First-principles data

GGA-PBE gives ScV2B2O [Cmmm] a density of 5.13 g/cm³, a cohesive energy of 6.48 eV/atom and a states at Fermi level of 0.60 per eV per atom.
r²SCAN gives europium hydride bromide [P4/nmm] a density of 6.21 g/cm³, an energy above competing phases of -37 meV/atom and a cohesive energy of 3.51 eV/atom.